ωB97M-V//ωB97X-D3(BJ) run on the gas-phase dissociation IrCp(C2Me2)⁺ → Ir(C2Me2) + Cp⁺, C2Me2: 2-butyne (remark: not checked against measurements) finished: dissociation energy D_0 = 6.07 eV
ωB97M-V//ωB97X-D3(BJ) run on breakup of the free negative ion Ru(OAc)⁻ into separated Ru and OAc⁻ fragments (remark: not checked against measurements; an atom's spin-orbit lowering may be too small) finished: dissociation energy D_0 = 1.54 eV